DFT results

Crystal	Symmetry	Method	Lowest optical phonon frequency at Γ (imaginary shown as negative) [cm^-1]
Sr3HfTi2O9	P4/mmm	SevenNet-0 (machine-learned potential)	-195.5